DFT results

Task: estimate the r²SCAN result for Na2SeO4 (Fddd, no. 70).
Answer: E_f -1.49 eV/atom
Measurements on Na2SeO4 (Fddd) find a formation enthalpy of -1069 kJ/mol, or -1.5828 eV/atom (298 K).

Task: estimate the PBE result for ThVB4 (Cmmm).
Answer: mean atomic volume 10.9 Å3/atom

Q: What does r²SCAN give for Bi2Al2Cr2O9 (Pbam, no. 55)?
A: The maximum magnetic moment on an individual atom is 2.35 μB, the magnetization is 0.00 T and the min(E_non-FM) − EFM is -39 meV per magnetic atom.

Task: estimate the r²SCAN result for YRhPdP2 (I-4m2, no. 119).
Answer: magnetic moment per atom 0.00 μB/atom

Task: estimate the r²SCAN+D4 result for CHCl3 (Pnma).
Answer: E_f -0.33 eV/atom

Task: estimate the DD-r²SCANH with spin-orbit coupling result for CsBiTe2 (R-3m, no. 166).
Answer: calculated VBM–CBM gap 0.96 eV

Task: estimate the r²SCAN result for Mn5Ge3C (P63/mcm, no. 193).
Answer: maximum magnetic moment on an individual atom 2.77 μB, magnetization 1.38 T and modulus of the electron spin polarization P(EF) 7 %

Task: estimate the r²SCAN result for Cs2TlScF6 (I4/m, no. 87).
Answer: ρ 5.09 g/cc, energy relative to competing phases -5 meV atom⁻¹ and E_coh 4.62 eV/atom

Q: What does r²SCAN give for LaCeIr4 (F-43m, no. 216)?
A: The magnetic moment per atom is 0.12 μB/atom.

Q: What does PBEsol give for Ti3SbH (Pm-3m, no. 221)?
A: The E_f is -0.54 eV/atom.

Task: estimate the r²SCAN+D4 result for ZnCN2 (P63/mmc, no. 194).
Answer: magnetic moment per atom 0.00 μB/atom

Task: estimate the r²SCAN result for HfNi2B2 (I4/mmm).
Answer: magnetic moment per atom 0.00 μB/atom